Computed values

When Siᵢ in aluminium arsenide (charge +2, no free-carrier scattering, 1e20 defects/cm³) is calculated with HSE06 (partly with r2SCAN force constants) + T-matrix and Boltzmann transport (remark: the same calculation in r2SCAN missed its lab check on dopants that give free carriers; the defect's scattering is probably a little low), the lattice thermal conductivity κL at 300 K with the defect modeled as a massless force-constant perturbation is 29.3 W/m-K. We ran r2SCAN+rVV10//rev-vdW-DF2 on the reaction hfac* + N2H4* → Hhfac* + NH2NH* on Ru(0001) (Hhfac: hexafluoroacetylacetone (enol), hfac: hexafluoroacetylacetonate) (remark: not checked against measurements) and found that its reaction energy with each species adsorbed separately is -0.26 eV. When As on Si's site in NiSi2 in Fm-3m is calculated with DFT-r2SCAN (remark: not checked against measurements), the relaxation volume ΔV_rel is 5.8 Å³, the strain derivative of the formation energy under tensile biaxial strain in the (001) plane is -36 meV/% and the strain coefficient of the formation energy for uniaxial stress along [100], tension positive is -11 meV/%. When the reaction O-H* + MoO2Cl2 → O-MoO2Cl* + HCl at a full inhibitor layer of ethanethiol (bound by EtSH + OH* → C2H5S* + H2O; 4.5 per nm²), less one molecule per cell, on amorphous Al2O3 with 7.2 OH per nm² (1.11 nm² cell) is calculated with r2SCAN+rVV10 (remark: not checked against measurements; one patch of a glass that a learned potential made; the slab has a lower form), the energy of the transition state with respect to the separated reactants is -0.58 eV, the transition-state energy relative to the adsorbed state is 0.59 eV, the reaction energy from the separated reactants to the adsorbed products is -0.81 eV and the ΔEr for non-interacting reactants going to non-interacting products is -0.53 eV. When Re on Al's site at the intrinsic stacking fault on (111) in Al in Fm-3m is calculated with r2SCAN (VASP) (remark: this method missed its lab check; the reference site may not be converged; no larger than its uncertainty), the Δγ per 1% of sites (dilute random solution estimate) is 3.1 mJ/m². We ran DFT-r2SCAN on an unsupported Ø 0.57 nm nanowire with [100] axial orientation, made of dimolybdenum nitride in I4₁/amd (9 atoms per repeat, as Mo6N3) (remark: partly reconstructed from the ideal cut; magnetic here, unlike the bulk, perhaps spuriously) and found that its smeared DOS at EF (Fermi level inside the gap) is 0.0236 states/(eV atom). When an O atom (neighbours Zn at 1.87 Å (which has 4 O), Zn at 1.87 Å (4 O), Zn at 1.93 Å (4 O)) in amorphous In-Ga-Zn-O (In:Ga:Zn = 5:1:6) (defect-free, quenched sample 3, 1 eV broadening, energy scale calibrated to ZnO's measured peak) is calculated with r2SCAN with a full core hole (remark: such values missed their lab check; a learned potential made the glass), the E_onset (O K-edge, σ = 0.25 Mb) is 531.59 eV, the intensity-weighted mean energy of the O K-edge absorption (528–548 eV) is 538.78 eV, the position of the 1st of 3 absorption peaks at the O K edge is 535.2 eV, the position of the 2nd of 3 oxygen K-edge absorption peaks is 542.6 eV and the energy of the 3rd of 3 peaks in the O K-edge XAS spectrum is 546.3 eV. We ran rev-vdW-DF2 on the reaction cyclo[CH2CHCHCHCHCH]* → C6H6* + H* on Ru/Si-terminated CsCl-type RuSi(110) (remark: not checked against measurements) and found that its reaction energy with each species adsorbed separately is -0.01 eV. We ran PBE0-D3(BJ)//ωB97X-D3(BJ) on the gas-phase ion-pair formation e⁻ + PhNHMe → Ph⁻ + NHMe⁺ (rearranged) + e⁻ (parent molecule: N-methylaniline) (remark: not checked against measurements) and found that its thermodynamic threshold (T = 0 K) is 9.39 eV. When the gas-phase dissociative ionization e⁻ + GaH3(NH3) → GaH2(NH3) + H⁺ + 2 e⁻ is calculated with B2GP-PLYP-D3(BJ)//ωB97X-D3(BJ) (remark: not checked against measurements), the thermodynamic threshold (T = 0 K) is 17.07 eV. We ran HSE06 on r2SCAN geometries on an O atom (bonded to 2 Ga and 1 Zn; 3.82 Å from the defect) at an O vacancy holding two H (charge +2; as one H on metal and a hydroxyl; the missing O was bonded to 2 In, 1 Ga and 1 Zn; nearest metals Zn at 2.0 Å, Ga at 2.1 Å, In at 2.5 Å, In at 2.9 Å and Ga at 3.2 Å) in amorphous In-Ga-Zn-O (In:Ga:Zn = 1:2:1) (remark: such values missed their lab check; a learned potential made the glass) and found that its C_Q (e²qQ/h) of ¹⁷O is 5.28 MHz. When In–O cleavage of [In(OH)₃-OSi(OH)₃]⁻(aq) by HF₂⁻(aq) (In silicate cluster model) (3 further explicit waters, etchant at 1 mol/L, a path on which the metal first binds the new group) is calculated with ωB97M-V/SMD//B3LYP-D4 (remark: this method missed its lab check; continuum solvation is poor at so high a charge; includes the metal's uptake of water; the metal may hold too few waters; forms with a further bridge, which can be much lower, were left out), the G(reactant complex) − G(separated reactants) at 25 °C is -2.2 kJ/mol, the Gibbs free energy of the first transition state (In-F bond formation) relative to the separated reactants at 25 °C is 8.1 kJ/mol, the free energy of intermediate 1 (bond not yet cleaved, new ligand other than water bound to the metal) at 25 °C with respect to the separated reactants is -18.7 kJ/mol, the relative free energy of TS2 at 25 °C (In-F bond formation, separated reactants taken as zero) is -16.2 kJ/mol, the Gibbs free energy change at 25 °C from the separated reactants to the second intermediate, with the bond intact and a new non-water ligand on the metal center is -28.6 kJ/mol and the free energy of the third transition state (2 hydrogen transfers) relative to the isolated reactants at 25 °C is -4.3 kJ/mol.